formula	space group	system	method	remark	result
zinc-blende AlAs	No. 216	Al-site Gd (Gd$_\text{Al}$)	r²SCAN	this charge state isn't settled	Bader charge of the Gd atom (defect charge 0) 1.65 e
2H-WS2	P63/mmc	Gd on W's site	r2SCAN+rVV10	-	Bader charge of the Gd atom (defect charge -2) 1.56 e; Bader charge of the Gd atom (defect charge -3) 1.53 e
cubic Y$_{2}$O$_{3}$	No. 206	Y-site Gd (Gd$_\text{Y}$), 24d Wyckoff site with 6 oxygen neighbors, average site–O distance 2.28 Å	r²SCAN	may be far off, from a poor partition	Bader charge of the Gd atom (defect charge 0) 2.15 e
cristobalite-like GeSe2	I-42d	Gd on Ge's site	r2SCAN+rVV10	-	Bader charge of the Gd atom (defect charge +1) 1.85 e; Bader charge of the Gd atom (defect charge -1) 1.80 e
hexagonal La2O3	P-3m1	Gd on La's site	r²SCAN	may be far off, from a poor partition	Bader charge of the Gd atom (defect charge +2) 2.15 e; Bader charge of the Gd atom (defect charge 0) 2.15 e
B-Ta$_{2}$O$_{5}$	No. 15	Ta-site Gd (Gd$_\text{Ta}$)	r²SCAN	-	Bader charge of the Gd atom (defect charge 0) 2.24 e; Bader charge of the Gd atom (defect charge -2) 2.24 e
zinc-blende InAs	-	In-site Gd (Gd$_\text{In}$)	r2SCAN+rVV10	-	Bader charge of the Gd atom (defect charge 0) 1.68 e
3C-SiC	-	C-site Gd (Gd$_\text{C}$)	r²SCAN	-	Bader charge of the Gd atom (defect charge +4) 1.52 e; Bader charge of the Gd atom (defect charge +3) 1.43 e; Bader charge of the Gd atom (defect charge +2) 1.34 e; Bader charge of the Gd atom (defect charge 0) 1.17 e